DFT results

At the DFT (r2SCAN) level, the (100) Hf3Ge2 surface [P4/mbm, tetragonal] shows a surface energy σ of 2.01 J/m^2.
At the r²SCAN+rVV10 level, Zr4SiC2 [Cmcm, orthorhombic] shows a D_calc of 6.15 g/cm³, an energy above the convex hull of competing phases of 59 meV/atom, an atomization energy per atom of 7.22 eV per atom and a density of states at the Fermi energy of 0.44 per eV per atom.